When Li3NaTe2 in #115 is calculated with GGA-PBEsol, the formation energy from the elements is -1.0 eV per atom.
When CuAl3 in C2/c is calculated with HISS, the atomic volume is 15 Å3/atom.
We ran r2SCAN+SOC on CuIn in #194 (under 10 GPa) and found that its DOS within ~0.2 eV of E_F is 0.406 states/eV per atom and its average electron speed at the Fermi level is 10.79 10⁵ m/s.
We ran PET-OMat-S (machine-learned potential) on NiCo3V2 in #65 (under 5 GPa) (remark: without LO-TO splitting) and found that its ω_max(Γ) is 317 cm⁻¹.
We ran PET-OMat-S (machine-learned potential) on Pt2Ge3S2Se3 in #160 (under 0.5 GPa) and found that its atomic volume is 20 Å3/atom.
When Pt2Zn4AlSi in P-6m2 is calculated with SevenNet-l3i5 (machine-learned potential), the C44 is 15.10 GPa, the Poisson's ratio (Hill) is 0.428, the polycrystalline longitudinal sound velocity is 4.095 km s⁻¹, the polycrystalline transverse sound velocity is 1.453 km s⁻¹ and the θ_D^el is 196.4 K.
We ran r²SCAN on AlB2N3 in #115 ((001) in-plane biaxial strain of +1.5%) and found that its atomic volume is 7 Å3/atom.
When GaCo2Zn in #225 is calculated with AM05, the lowest ω_opt(Γ) (< 0 if imaginary) is 222.7 cm⁻¹.